First-principles data

Within r²SCAN, a random alloy of Ni0.75Fe2.25Ge [Pm-3m] is found to have a mean separation between nearest-neighbor nickel atoms of 2.56 Å, an average Ni–Fe bond length of 2.58 Å, an average Ni–Ge bond length of 2.54 Å, a mean separation between nearest-neighbor iron atoms of 2.57 Å and an average Fe–Ge bond length of 2.59 Å.
A random alloy of LaV0.75Co0.25O3 [P21/c] was studied in r2SCAN+U, where its average V–O bond length equals 1.99 Å and its average Co–O bond length equals 2.08 Å.
A random alloy of AgGa0.367In0.633O2 [R-3m] was studied in r²SCAN, where its average Ga–O bond length equals 2.02 Å and its average In–O bond length equals 2.17 Å.
A random alloy of FeAl0.5Si0.5 [Pm-3m] was studied in r²SCAN, where its average Fe–Al bond length equals 2.45 Å, its average Fe–Si bond length equals 2.39 Å, its mean separation between nearest-neighbor aluminum atoms equals 2.77 Å, its average Al–Si bond length equals 2.77 Å and its mean separation between nearest-neighbor silicon atoms equals 2.84 Å.
Within r²SCAN, a random alloy of Sc0.75Y0.25VO4 [I41/amd] is found to have an average Sc–O bond length of 2.26 Å and an average Y–O bond length of 2.35 Å.
Within r2SCAN+rVV10, a random alloy of Pb0.745Sn0.255S [Fm-3m] is found to have an average Pb–S bond length of 2.97 Å and an average Sn–S bond length of 2.93 Å.
Within r²SCAN, a random alloy of Cu1.083Ag1.917AsS4 [Pmn21] is found to have an average Cu–S bond length of 2.31 Å and an average Ag–S bond length of 2.54 Å.
Within r²SCAN, a random alloy of Ge2.222Si0.778N4 [P63/m] is found to have an average Ge–N bond length of 1.83 Å and an average Si–N bond length of 1.74 Å.